First-principles data

Crystal; Space group; Method; Remark; Mean electron mass [electron masses]
BeS3Zn2; Imm2, orthorhombic; r²SCAN; doubtful; 0.25
Cd4HgSeTe4; I-4, tetragonal; PBEsol; -; 0.03
HIK2S; P21/m, monoclinic; LDA; -; 0.33
Na3In3Se4S2; C2/m; PBEsol; -; 0.13